compound & symmetry & method & density [g/cm³] & energy relative to the most stable decomposition products [meV per atom] & cohesion energy [eV per atom] & DOS at EF [per eV per atom] \\
\hline
Pt₂SnBi & Pmmn & r²SCAN+rVV10 & 13.94 & 5 & 5.00 & 0.41 \\
CoNi₂Cu₄ & R-3m & DFT-r2SCAN & 9.25 & 26 & 4.21 & 0.62 \\
Ni₂Co₂Se₅ & P6₃/mmc & r²SCAN+rVV10 & 7.18 & 83 & 3.99 & 0.26 \\
Ir₁₅Ga₁₆ & Fm-3m & DFT-r2SCAN & 15.21 & 4 & 5.36 & 0.24 \\